Calculated properties

amorphous Ga-Zn oxide (Ga:Zn = 5:1), O atom (bonded to 3 Ga; 2.94 Å from the defect) at an O vacancy with two H 2.7 and 4.2 Å away (charge +2; as one H on metal and a hydroxyl; the missing O was bonded to 3 Ga; the metals nearest to the vacant site are Ga at 2.0 Å, Ga at 2.1 Å, Ga at 2.4 Å, Ga at 2.8 Å and Ga at 3.4 Å) by LAK on r2SCAN geometries (remark: such values missed their lab check; a learned potential made the glass) => ¹⁷O quadrupole coupling constant (C_Q) 5.08 MHz
amorphous In-Ga oxide (In:Ga = 1:1), O atom (bonded to 1 In and 2 Ga; 3.65 Å from the defect) at an O vacancy holding one H (charge -1; as H on metal; the missing O was bonded to 4 In; nearest metals In at 2.0 Å, In at 2.1 Å, In at 2.3 Å, In at 2.4 Å and In at 3.8 Å) by HSE06 on r2SCAN geometries (remark: such values missed their lab check; a learned potential made the glass; it may ionize in a larger cell; metals trap two of the electrons, and in HSE06 such forms are almost never as stable as charge +1) => ¹⁷O quadrupole coupling constant (C_Q) 3.73 MHz
amorphous oxide of In and Ga in the atomic ratio 3:1, O atom (bonded to 3 In and 1 Ga; 3.27 Å from the defect) at an O vacancy holding one H (charge -1; as H on metal; the missing O was bonded to 4 In; nearest metals In at 1.7 Å, In at 2.3 Å, In at 2.4 Å, In at 2.7 Å and In at 3.2 Å) by LAK on r2SCAN geometries (remark: such values missed their lab check; a learned potential made the glass; it may ionize in a larger cell; metals trap two of the electrons, and in HSE06 such forms are almost never as stable as charge +1) => ¹⁷O quadrupole coupling constant (C_Q) -3.24 MHz
amorphous oxide of In and Zn in the atomic ratio 1:2, O atom (bonded to 1 In and 3 Zn; 3.24 Å from the defect) at an O vacancy (charge +2; the missing O was bonded to 1 In and 3 Zn; nearest metals Zn at 1.8 Å, In at 2.5 Å, Zn at 2.5 Å, Zn at 2.6 Å and In at 3.3 Å) by LAK on r2SCAN geometries (remark: such values missed their lab check; a learned potential made the glass; includes a lasting rearrangement of the glass) => ¹⁷O quadrupole coupling constant (C_Q) 2.98 MHz